1. tetragonal Sr8Bi4OF2 (space group I4/mmm): r²SCAN shifted to the HSE06 gap + SOC refractive index in the long-wavelength limit 2.84, electronic dielectric constant 8.05, refractive index at 589 nm 3.32, long-wavelength birefringence 0.133, birefringence (λ = 589 nm) 0.059, absorption threshold for vertical transitions at α = 1 μm⁻¹ 1.11 eV
2. alpha-VO(TeO3): r²SCAN+U shifted to the HSE06 gap refractive index in the long-wavelength limit 2.24, electronic dielectric constant 5.00, refractive index at 589 nm 2.34, long-wavelength birefringence 0.119, birefringence (λ = 589 nm) 0.145, absorption threshold for vertical transitions at α = 1 μm⁻¹ 2.79 eV
3. Ba5Sm8Mn4O21 (space group I4/m): r²SCAN+U shifted to the HSE06 gap refractive index in the long-wavelength limit 2.01, electronic dielectric constant 4.06, refractive index at 589 nm 2.06, long-wavelength birefringence 0.028, birefringence (λ = 589 nm) 0.032, reciprocal dispersive power 32
4. triclinic Bi25FeO39 (space group P1): r²SCAN+U shifted to the HSE06 gap refractive index in the long-wavelength limit 2.35, electronic dielectric constant 5.51, refractive index at 589 nm 2.45, long-wavelength birefringence 0.007, birefringence (λ = 589 nm) 0.010, reciprocal dispersive power 17
5. Ni2In-type calcium hydride: r²SCAN shifted to the HSE06 gap refractive index in the long-wavelength limit 2.10, electronic dielectric constant 4.43, refractive index at 589 nm 2.21, long-wavelength birefringence 0.108, birefringence (λ = 589 nm) 0.146, absorption threshold for vertical transitions at α = 1 μm⁻¹ 3.44 eV
6. orthorhombic RbCaPbF7 (space group Cmcm): r²SCAN shifted to the HSE06 gap refractive index in the long-wavelength limit 1.49, electronic dielectric constant 2.23, refractive index at 589 nm 1.51, long-wavelength birefringence 0.027, birefringence (λ = 589 nm) 0.032, reciprocal dispersive power 50
7. orthorhombic InTaTeO5(TeO3) (space group Pca2_1): r²SCAN shifted to the HSE06 gap refractive index in the long-wavelength limit 2.13, electronic dielectric constant 4.55, refractive index at 589 nm 2.19, long-wavelength birefringence 0.102, birefringence (λ = 589 nm) 0.112, reciprocal dispersive power 28
8. MnHC2O3 (space group P21/c): r²SCAN shifted to the HSE06 gap refractive index in the long-wavelength limit 1.93, electronic dielectric constant 3.71, refractive index at 589 nm 2.02, long-wavelength birefringence 0.361, birefringence (λ = 589 nm) 0.446, reciprocal dispersive power 10
9. tetragonal LiAcAsH (space group P4/nmm): r²SCAN shifted to the HSE06 gap refractive index in the long-wavelength limit 3.09, electronic dielectric constant 9.54, refractive index at 589 nm 4.03, long-wavelength birefringence 0.031, birefringence (λ = 589 nm) 0.883, absorption threshold for vertical transitions at α = 1 μm⁻¹ 1.32 eV
10. hexagonal La4MnSi3O13 (space group P6_3): r²SCAN+U shifted to the HSE06 gap refractive index in the long-wavelength limit 1.85, electronic dielectric constant 3.43, refractive index at 589 nm 1.88, long-wavelength birefringence 0.015, birefringence (λ = 589 nm) 0.016, reciprocal dispersive power 51
11. orthorhombic YAgOS (space group Pcca): r²SCAN shifted to the HSE06 gap refractive index in the long-wavelength limit 2.48, electronic dielectric constant 6.15, refractive index at 589 nm 2.63, long-wavelength birefringence 0.039, birefringence (λ = 589 nm) 0.056, reciprocal dispersive power 13
12. antiperovskite Mg3AsN (space group Pm-3m): r²SCAN shifted to the HSE06 gap refractive index in the long-wavelength limit 2.89, electronic dielectric constant 8.36, refractive index at 589 nm 3.26, absorption threshold for vertical transitions at α = 1 μm⁻¹ 2.32 eV, calculated offset of the absorption onset above the band gap 0.01 eV, absorption threshold for vertical transitions at α = 10 μm⁻¹ 2.74 eV
13. monoclinic Tl2PdF4 (space group C2/m): r²SCAN shifted to the HSE06 gap refractive index in the long-wavelength limit 1.87, electronic dielectric constant 3.50, refractive index at 589 nm 1.92, long-wavelength birefringence 0.087, birefringence (λ = 589 nm) 0.099, reciprocal dispersive power 24
14. Na2Ni(NH3)2(NH2)4 (space group I4/m): r²SCAN+rVV10 shifted to the HSE06 gap refractive index in the long-wavelength limit 1.63, electronic dielectric constant 2.67, refractive index at 589 nm 1.66, long-wavelength birefringence 0.027, birefringence (λ = 589 nm) 0.026, reciprocal dispersive power 29
15. monoclinic KCuAsCl6 (space group C2): r²SCAN+rVV10 shifted to the HSE06 gap refractive index in the long-wavelength limit 1.92, electronic dielectric constant 3.69, refractive index at 589 nm 2.01, long-wavelength birefringence 0.077, birefringence (λ = 589 nm) 0.105, absorption threshold for vertical transitions at α = 1 μm⁻¹ 2.39 eV
16. soda niter (sodium nitrate): r²SCAN shifted to the HSE06 gap refractive index in the long-wavelength limit 1.56, electronic dielectric constant 2.43, refractive index at 589 nm 1.58, long-wavelength birefringence 0.309, birefringence (λ = 589 nm) 0.331, reciprocal dispersive power 40; vs measured: refractive index 1.5 (nitratine, at 589 nm, mean refractive index), size of the birefringence 0.25 (at 589 nm)